Simulation summary

NH2 on the Al/Co-terminated (110) surface of CoAl at an initial Al(CH3) coverage of 6.6 nm⁻² (surface cell area 0.91 nm²) was studied in rev-vdW-DF2 (remark: the layer rearranges into a higher form than its reference, and a lower one may exist), where its closest N(ads)–Al(surf) contact equals 1.96 Å, its closest N(ads)–Co(surf) contact equals 2.03 Å and its r(N–H) within the adsorbate equals 1.02 Å.
Within rev-vdW-DF2, NH3 adsorbed on Al-terminated NiAl(100) is found to have a closest N(ads)–Al(surf) contact of 2.04 Å and a r(N–H) within the adsorbate of 1.03 Å.